DFT results

HfNi2 (No. 227), at the lattice parameters of HfZn2; vdW-DF-cx; lowest zone-center optical phonon frequency (negative if imaginary) 40.89 1/cm
TaWMo (No. 42), +1.6% (001) biaxial strain; PET-OMat-S (machine-learned potential); energy difference ΔE with respect to the unstrained lattice 8.892 meV/atom; mean in-plane stress (negative in compression) 5.239 GPa
Hf3Zr2C2N3 (No. 160), +0.8% (0001) biaxial strain; PW91; N(E) within ~0.2 eV of E_F 0.240 states/eV per atom; energy difference ΔE with respect to the unstrained lattice 2.519 meV/atom; mean in-plane stress (negative in compression) 4.009 GPa
ordered ZnSe0.75S0.25 (No. 221); HSE06; computed band gap 0.0 eV
ordered Si0.5Ge0.5 (No. 186); HSE06@PBE; computed band gap 1.1 eV [observed: Si0.5Ge0.5 (alloy, amorphous): optical gap = 1.43 eV (film, hydrogenated a-Si,Ge:H, about 50 at.% Ge, magnetron sputtered, Tauc plot)]
TiPtNi2Si4 (No. 6); WC (remark: doubtful: it includes the strain energy of another functional's geometry); formation energy per atom -0.5 eV per atom
CsCl-type RuSi (Pm-3m), +3.6% shear strain between [001] and [110]; r2SCAN; energy difference ΔE with respect to the unstrained lattice 3.299 meV/atom; stress in shear 2.712 GPa
NbFe6Pb6 (No. 191); SevenNet-0 (machine-learned potential); lowest zone-center optical phonon frequency (negative if imaginary) -57.13 1/cm